{"compound": "Cu2GeS3", "space_group": "Imm2", "system": "Mo substituting for Cu, 1 in 10", "method": "r²SCAN", "DOS within ~0.4 eV of EF [states/eV per atom]": 0.184}
{"compound": "Cu2Au2In5Sn3", "space_group": "No. 42", "method": "HSE", "formation energy from the elements [eV atom⁻¹]": -0.12}
{"compound": "HfPt6Ga", "space_group": "P4/mmm", "system": "neutral Pt vacancy (next to 4 Ga and 8 Pt), 32-atom cell, from the pure elements", "method": "rev-vdW-DF2", "remark": "doubtful: it includes the strain energy of another functional's geometry", "formation enthalpy [eV]": 1.30}
{"compound": "In5N3As2(11-20)", "space_group": "No. 166", "system": "film 3.5 angstroms in thickness", "method": "r2SCAN+D4", "remark": "doubtful: it includes the strain energy of another functional's geometry", "surface energy per unit area [J m-2]": 0.44}
{"compound": "PdAuSb2", "system": "(10-10)-oriented film, ~15 Å thick, outermost Sb replaced by Bi", "method": "TASK", "work function φ [eV]": 3.84}
{"compound": "Ba2NiOsO6", "space_group": "Fm-3m", "system": "S substituting for O, 1 in 24", "method": "TM", "remark": "doubtful: it includes the strain energy of another functional's geometry", "substitution energy [eV]": 3.29}
{"compound": "In3Ga2P3Sb2(010)", "space_group": "No. 8", "system": "film 8.4 angstroms in thickness", "method": "HSE", "calculated direct gap Eg,dir [eV]": 1.794}
{"compound": "Ag6TeO6", "space_group": "No. 148", "system": "neutral Ag vacancy (VAg), 26-atom supercell", "method": "HISS", "calculated maximum gap around the Fermi energy [eV]": 1.536, "calculated energy gap between occupied and unoccupied states [eV]": 0.000, "M_tot per cell [μB]": 1, "max. atomic spin moment ms [μB]": 0.131}
{"compound": "Nb6MoRu", "space_group": "No. 139", "method": "SevenNet-0 (machine-learned potential)", "G_VRH [GPa]": 16.50, "VRH-averaged elastic modulus E [GPa]": 48.26, "second-order elastic constant C11 [GPa]": 244.7, "second-order elastic constant C12 [GPa]": 211.3, "second-order elastic constant C13 [GPa]": 192.2, "second-order elastic constant C33 [GPa]": 245.1}
{"compound": "TiMnFeCo(110)", "space_group": "No. 216", "system": "film 8.1 angstroms in thickness", "method": "vdW-DF-C09", "remark": "doubtful", "magnetic moment per atom [μ_B/atom]": 1.29}
{"compound": "ZrNi2Zn3", "space_group": "P6/mmm", "system": "neutral Ni-on-Zn antisite, 36-atom cell", "method": "HSE03", "DOS within ~0.4 eV of EF [states/eV per atom]": 0.498}
{"compound": "Cu3BiO4", "space_group": "No. 223", "method": "GAM", "DOS within ~0.4 eV of EF [states/eV per atom]": 0.424}
{"compound": "ScZrZn3", "system": "(010)-oriented film, thickness: approx. 13 Å, indexing: ordered cell, substitution: Mg for outermost Sc", "method": "r²SCAN", "work function φ [eV]": 3.72}
{"compound": "Fe2Al3Si", "space_group": "No. 227", "system": "substitutional Ga impurity at the Al site (GaAl), 1 out of 12", "method": "HSE", "substitution energy [eV]": 0.42}
{"compound": "Y2HfN3", "space_group": "No. 139", "system": "neutral Hf vacancy (VHf), 30-atom supercell", "method": "r2SCAN+SOC", "DOS within ~0.4 eV of EF [states/eV per atom]": 0.103}
{"compound": "Cr3AgO8", "space_group": "No. 2", "system": "substitutional Mn impurity at the Cr site (MnCr) (6-fold site), 1 out of 9", "method": "r2SCAN+rVV10", "substitution energy [eV]": 0.96}
{"compound": "Ba4Cd4P4BrCl3", "space_group": "No. 160", "method": "DFT-LDA", "remark": "doubtful: it includes the strain energy of another functional's geometry", "enthalpy of mixing ΔH_mix from the R3m end members BaCdPCl and BaCdPBr [meV/atom]": 1.785}
{"compound": "CrIr7", "space_group": "No. 225", "system": "substitutional Pt impurity at the Ir site (PtIr) (next to 12 Ir), 1 out of 28", "method": "r²SCAN", "remark": "doubtful", "M_tot per cell [μB]": 8.303}
{"compound": "Ag2Sn", "space_group": "No. 12", "system": "substitutional Si impurity at the Sn site (SiSn), 1 out of 12", "method": "r²SCAN", "substitution energy [eV]": 0.82}
{"compound": "BiSb3Te3S3", "space_group": "No. 6", "method": "GGA-PBEsol", "direction-averaged hole mass mh (harmonic mean) [m_e]": 0.410}
{"compound": "YWN3", "space_group": "C2/m", "system": "(010) surface, 3.6 Å film", "method": "GGA-PBEsol", "ionization potential [eV]": 5.17}
{"compound": "Cu2SnGeO6", "space_group": "No. 25", "method": "r2SCAN+D3(BJ)", "remark": "doubtful: the cell and its end members may not have kept one structure", "enthalpy of mixing ΔH_mix from the Pmma end members CuGeO3 and CuSnO3 [meV/atom]": 86.88}
{"compound": "Fe2HfSi2", "space_group": "Pbcm", "system": "(010) surface, 13.9 Å film", "method": "optB86b-vdW", "DOS within ~0.2 eV of EF [states/eV per atom]": 0.616, "spin polarization near EF [%]": -4.19, "max. atomic spin moment ms [μB]": 1.277}
{"compound": "scheelite-type CaMoO4", "system": "substitutional Fe impurity at the Ca site (FeCa), 1 out of 4", "method": "GGA-PBEsol", "M_tot per cell [μB]": 4, "max. atomic spin moment ms [μB]": 3.568}
{"compound": "Ca3Bi2Sb", "space_group": "No. 193", "method": "LDA+SOC", "calculated energy gap between occupied and unoccupied states [eV]": 0.000}
{"compound": "Fr2WBr6", "system": "(111) film, about 12 Å thick (on the ordered crystal's own axes)", "method": "BEEF-vdW", "DOS within ~0.2 eV of EF [states/eV per atom]": 1.511}
{"compound": "WRu2Si", "space_group": "P4/mmm", "system": "(110) surface, 6.0 Å film", "method": "GGA-PBEsol", "work function φ [eV]": 4.82}
{"compound": "In3PSb2(010)", "space_group": "No. 8", "system": "film 20.1 angstroms in thickness", "method": "r²SCAN", "mean NN distance [Å]": 2.667, "separation of the film's two opposite outermost atomic planes [Å]": 19.04, "shortest interatomic distance d_min [Å]": 2.539}
{"compound": "PbAl2TiO6(001)", "space_group": "No. 15", "system": "film 5.5 angstroms in thickness", "method": "r2SCAN+rVV10", "surface energy per unit area [J m-2]": 0.94}
{"compound": "Sc4ZrNi5(110)", "space_group": "No. 123", "system": "film 8.8 angstroms in thickness", "method": "optPBE-vdW", "work function φ [eV]": 3.65}
{"compound": "YScAl2N4", "space_group": "No. 160", "method": "vdW-DF3-opt1", "remark": "doubtful: it includes the strain energy of another functional's geometry", "formation energy from the elements [eV atom⁻¹]": -1.63}
{"compound": "CaCu2O3", "space_group": "No. 59", "system": "substitutional H impurity at the O site (HO) (4-fold site), 16.7% H doping", "method": "PBEsol+DMFT", "largest persistent d-electron local moment in the paramagnet [μB]": 0.639, "largest unscreened (instantaneous) d-shell local moment [μB]": 0.930}